At the r2SCAN level, V5Zn2 (space group I4/mmm) shows a mean Bader basin volume (V) of 13.3 Å³ and a mean Bader basin volume (Zn) of 15.6 Å³.
According to r2SCAN+U+rVV10, CrP<sub>5</sub>O<sub>15</sub> (space group P2<sub>1</sub>/m, No. 11) has a mean Bader basin volume (Cr) of 6.8 Å³, a mean Bader basin volume (P) of 2.9 Å³ and a mean Bader basin volume (O) of 16.5 Å³.
According to r2SCAN, Ti<sub>4</sub>SnC<sub>2</sub>Sb (space group P-6m2, No. 187) has a mean Bader basin volume (Ti) of 9.8 Å³, a mean Bader basin volume (Sn) of 26.5 Å³, a mean Bader basin volume (C) of 14.1 Å³ and a mean Bader basin volume (Sb) of 25.6 Å³.
According to r2SCAN, lanthanum magnesium borate (space group P2<sub>1</sub>/c, No. 14) has a mean Bader basin volume (La) of 17.3 Å³, a mean Bader basin volume (Mg) of 5.0 Å³, a mean Bader basin volume (B) of 1.3 Å³ and a mean Bader basin volume (O) of 13.0 Å³.
At the r2SCAN level, Na3Tm2YO6 (space group C2/m) shows a mean Bader basin volume (Na) of 8.4 Å³, a mean Bader basin volume (Tm) of 12.3 Å³, a mean Bader basin volume (Y) of 12.4 Å³ and a mean Bader basin volume (O) of 16.4 Å³.
At the r2SCAN+rVV10 level, Ca<sub>2</sub>AuSb (space group P4/mmm, No. 123) shows a mean Bader basin volume (Ca) of 14.2 Å³, a mean Bader basin volume (Au) of 34.7 Å³ and a mean Bader basin volume (Sb) of 39.5 Å³.
At the r2SCAN level, PbSnV<sub>2</sub>O<sub>8</sub> (space group C2/m, No. 12) shows a mean Bader basin volume (Pb) of 22.2 Å³, a mean Bader basin volume (Sn) of 9.8 Å³, a mean Bader basin volume (V) of 7.7 Å³ and a mean Bader basin volume (O) of 16.5 Å³.
At the r2SCAN level, SrMgPt2Zn2 (space group P-3m1) shows a mean Bader basin volume (Sr) of 19.6 Å³, a mean Bader basin volume (Mg) of 5.8 Å³, a mean Bader basin volume (Pt) of 30.6 Å³ and a mean Bader basin volume (Zn) of 16.3 Å³.
At the r2SCAN level, LaMgCuIn (space group F-43m, No. 216) shows a mean Bader basin volume (La) of 23.5 Å³, a mean Bader basin volume (Mg) of 8.2 Å³, a mean Bader basin volume (Cu) of 26.3 Å³ and a mean Bader basin volume (In) of 36.1 Å³.
According to r2SCAN, CaNi<sub>4</sub>Si<sub>6</sub> (space group I-42m, No. 121) has a mean Bader basin volume (Ca) of 12.0 Å³, a mean Bader basin volume (Ni) of 13.0 Å³ and a mean Bader basin volume (Si) of 15.0 Å³.
According to r2SCAN, barium zinc fluoride (space group Cmc2<sub>1</sub>, No. 36) has a mean Bader basin volume (Ba) of 23.4 Å³, a mean Bader basin volume (Zn) of 8.6 Å³ and a mean Bader basin volume (F) of 14.2 Å³.
At the r2SCAN level, Pd<sub>6</sub>AgZn (space group P4/mmm, No. 123) shows a mean Bader basin volume (Pd) of 15.6 Å³, a mean Bader basin volume (Ag) of 14.9 Å³ and a mean Bader basin volume (Zn) of 11.1 Å³.